SnO2(100) (P4_2/mnm) with a Ga2O3(10-11) (R-3c) overlayer
functional: r2SCAN+rVV10
ideal work of separation: 1.39 J/m2
smallest cross-interface atomic separation: 1.92 Å
interface dipole Δ: 0.463 eV

Ru5Si3(010) (Pbam) with a Nb3B4(001) (Immm) overlayer, coincidence cell 2
functional: r2SCAN+rVV10
ideal work of separation: 4.90 J/m2
smallest cross-interface atomic separation: 2.27 Å
contact potential difference: -0.704 eV